Simulation summary

Within AM05, VRu3Te6 (R-3, no. 148) (remark: doubtful: it includes the strain energy of another functional's geometry) is found to have a formation energy per atom of -0.22 eV atom⁻¹. A free-standing 2D crystal of InGeTe3 (P-31m, no. 162) (1-layer) was studied in r2SCAN+D3(BJ), where its formation energy per atom equals -0.19 eV atom⁻¹. BaSiO3 (R-3m) was studied in HSE06 hybrid DFT, where its formation energy per atom equals -2.88 eV atom⁻¹. In the lab, BaSiO3 (P212121) shows a formation enthalpy of -3.371 eV/atom (298 K). Ti3Mo2Pt (Cmmm, no. 65) was studied in MACE-MPA-0 (machine-learned potential), where its formation energy per atom equals -0.46 eV atom⁻¹. Within r2SCAN meta-GGA, Ag3PSe4 (Pmn2_1, no. 31) is found to have a formation energy per atom of -0.16 eV atom⁻¹. Co2AuAgSn4 (C2/m) was studied in r2SCAN meta-GGA, where its formation energy per atom equals 0.04 eV atom⁻¹. Within MACE-MPA-0 (machine-learned potential), Mg2Ag3PdAl4 (P1, no. 1) (remark: doubtful) is found to have a formation energy per atom of -0.24 eV atom⁻¹. Sc2CoAs (Amm2) was studied in HSE06 hybrid DFT (remark: doubtful: it includes the strain energy of another functional's geometry), where its formation energy per atom equals -0.78 eV atom⁻¹. V7Sn (I4/mmm, no. 139) was studied in vdW-DF3-opt1 (remark: doubtful: it includes the strain energy of another functional's geometry), where its formation energy per atom equals -0.02 eV atom⁻¹. A free-standing 2D crystal of Pt3TeS4Se (R3, no. 146) (1-layer) was studied in vdW-DF-cx (remark: doubtful: it includes the strain energy of another functional's geometry), where its formation energy per atom equals -0.27 eV atom⁻¹. Within DFT (PBEsol), Sc4Pb5Ge3 (Cm, no. 8) is found to have a formation energy per atom of -0.34 eV atom⁻¹. Within DFT-LDA, TiNb5Ge3 (R3, no. 146) (remark: doubtful: it includes the strain energy of another functional's geometry) is found to have a formation energy per atom of -0.06 eV atom⁻¹. BaEu3H4Cl4 (I4mm, no. 107) was studied in r2SCAN meta-GGA, where its formation energy per atom equals -1.79 eV atom⁻¹. Within PET-OMat-S (machine-learned potential), Sr2Ag2In (C2/c, no. 15) is found to have a formation energy per atom of -0.39 eV atom⁻¹. Ba2Pt5Au5 (Pmmm, no. 47) was studied in HSE06 hybrid DFT, where its formation energy per atom equals -0.55 eV atom⁻¹. Within SevenNet-0 (machine-learned potential), Ca2RuH6 (Fm-3m, no. 225) is found to have a formation energy per atom of -0.65 eV atom⁻¹. CaPt2 (P6_3/mmc, no. 194) was studied in r2SCAN+SOC (remark: doubtful: it includes the strain energy of another functional's geometry), where its formation energy per atom equals -0.93 eV atom⁻¹. Within rVV10, a free-standing 2D crystal of BiSb2Te4 (R-3m, no. 166) (1-layer) is found to have a formation energy per atom of -0.02 eV atom⁻¹. ZrW2MoN2 (P4mm, no. 99) was studied in optB86b-vdW (remark: doubtful: it includes the strain energy of another functional's geometry), where its formation energy per atom equals -0.26 eV atom⁻¹. MoSeTe (P6_3mc, no. 186) was studied in rev-vdW-DF2, where its formation energy per atom equals -0.45 eV atom⁻¹. Within r2SCAN meta-GGA, Lu2Sc4Al2N (I4/mmm, no. 139) is found to have a formation energy per atom of -0.72 eV atom⁻¹. TaVIrCo2 (Cmmm, no. 65) was studied in SCAN+rVV10 (remark: doubtful: it includes the strain energy of another functional's geometry), where its formation energy per atom equals -0.28 eV atom⁻¹. Within MS-B86bl, quaternary Heusler MnRhCoSn (remark: doubtful: it includes the strain energy of another functional's geometry) is found to have a formation energy per atom of -0.41 eV atom⁻¹. Within r2SCAN meta-GGA, Sr3Ca5Ni2S12 (R32, no. 155) is found to have a formation energy per atom of -1.73 eV atom⁻¹.